Calculated properties

Compound	Symmetry	System	Theory	Remark	Result
Hf$_{2}$Sn	Cmmm, orthorhombic	-	r2SCAN	-	longest Hf–neighbour distance in the first coordination sphere 3.308 Å
Hf$_{3}$PbO$_{8}$	Immm, orthorhombic	(001)-plane biaxial strain: -2%	r2SCAN	-	longest Hf–neighbour distance in the first coordination sphere 2.086 Å; perpendicular strain ε$_{⊥}$ along the (001) normal 0.808 %
Hf$_{3}$SnO$_{8}$	I-42m, tetragonal	(001)-plane biaxial strain: +3.6%	r2SCAN	doubtful: the result may have an error that comes from the set-up or the analysis	longest Hf–neighbour distance in the first coordination sphere 2.261 Å
HfZrSe2Te2	C2/m	-2.4% biaxial strain in the (100) plane	r2SCAN+D3(BJ)	-	longest Hf–neighbour distance in the first coordination sphere 2.856 Å; perpendicular strain ε$_{⊥}$ along the (100) normal 1.076 %
ordered CaHf$_{0.5}$Zr$_{0.5}$Sb$_{0.5}$P$_{1.5}$	Pm, monoclinic	at a pressure of 2 GPa	r2SCAN	-	longest Hf–neighbour distance in the first coordination sphere 2.864 Å; relative volume variation -2.452 %
ScHf$_{4}$Ti	Amm2, orthorhombic	(100)-plane biaxial strain: -1.2%	r2SCAN	-	longest Hf–neighbour distance in the first coordination sphere 3.193 Å; perpendicular strain ε$_{⊥}$ along the (100) normal 0.833 %
ordered YHf$_{0.5}$Ti$_{1.5}$Ir$_{2}$	C222, orthorhombic	ε_[100] = +0.8%, uniaxial	r2SCAN	-	longest Hf–neighbour distance in the first coordination sphere 2.616 Å; average transverse strain -0.253 %
ordered Hf$_{0.5}$Zr$_{0.5}$O$_{2}$	Cmmm, orthorhombic	(100)-plane biaxial strain: +1.5%	r2SCAN	-	longest Hf–neighbour distance in the first coordination sphere 2.116 Å; perpendicular strain ε$_{⊥}$ along the (100) normal -0.600 %